Fe7Co(110) surface in Fmmm, orthorhombic, d_slab = 7.9 Å; PET-OMat-S (machine-learned potential); surface energy per unit area: 2.4 J m⁻²
Sr2AgO2Br(11-20) surface in R-3m, rhombohedral, d_slab = 4.0 Å; r2SCAN; surface energy per unit area: 0.6 J m⁻²